First-principles data

crystal & symmetry & functional & energy of formation [eV/atom] \\
\hline
SnSb2Se2Te2 & R-3m & r2SCAN meta-GGA & -0.10 \\
PdPtSe$_{2}$Te$_{2}$ & Pm, monoclinic & MACE-MPA-0 (machine-learned potential) & -0.37 \\